monoclinic C5H5Br5 in P2_1/c, no. 14 by r2SCAN+D3(BJ) (remark: without LO-TO splitting) → top zone-centre optical mode 3155 cm⁻¹
trigonal La3LuSc2O9 in P3m1, no. 156 by DFT-HSE06 → conduction-band effective mass 1.61 m_0
PbPo in Fm-3m by DFT-PBEsol → formation energy per atom -0.2 eV per atom
orthorhombic Ta2NbC3 in Cmmm, no. 65 by AM05 (remark: doubtful: it includes the strain energy of another functional's geometry) → ΔE relative to the Cmcm configuration 0.266 meV per atom
VNi2Pb in P21/m by DFT-r2SCAN → density ρ 10.49 g cm⁻³, avg. NN distance r_NN 2.499 Å, lattice constant a 5.488 Å, b-axis lattice constant 3.372 Å, cell length c 6.479 Å, β (conventional cell) 97.27 °
RbKCu4Cl4I2 in Pm by DFT-HSE06 (remark: doubtful) → m_h* (harmonic average over directions) 2.507 m_0
monoclinic MoZrTiSe6 in Cm, no. 8 by rev-vdW-DF2 → volume per atom 22 Å3/atom
hexagonal Cd4IrAuIn2 in P-6m2, no. 187 by r2SCAN+SOC → volume per atom 21 Å3/atom